DFT results

With r2SCAN meta-GGA, we obtain for Cd5HgS5Te (P3m1) (at 2 GPa) a relative volume change of -3.305 %.

Calculations on V3Zn (Pm-3m) with PET-OMat-S (machine-learned potential) yield a V/N of 14 Å³ per atom.